DFT results

[DFT-PBE] Hg2AsI [R3m], neutral iodine vacancy, 28-atom host supercell, chemical potentials taken from the elemental phases: formation energy E_f = 1.86 eV
[DFT (LDA)] AuAgSb [P4/nmm], nickel atom occupying a silver lattice site, 1 of 8 replaced: density of states N(E) averaged over approximately EF ± 0.4 eV = 0.345 states/eV per atom